Calculated properties

Q: What does r²SCAN-L give for Ti3Pt3Ge2Si (space group P-62m)?
A: The volume is 15.5 Å³ per atom.

Q: What does GGA-PBEsol give for the (11-20) facet of Hf4AuZnC2 (hafnium gold zinc carbide) (space group No. 187) (4.9 Å film)?
A: The work function is 3.57 eV.

Task: estimate the HSE result for the (001) facet of LaIrO4 (lanthanum iridium oxide) (space group No. 14) (3.7 Å film) (remark: doubtful: this k-mesh is coarse for a metal).
Answer: ionization potential 5.68 eV

Task: estimate the r²SCAN result for the neutral As vacancy in rock salt uranium arsenide (32-atom cell).
Answer: density of states within about 0.4 eV of the Fermi level 1.399 states/eV per atom, spin polarisation near the Fermi level 65.13 %, net spin moment of the cell 41.68 μB and largest spin moment on one atom 2.532 μB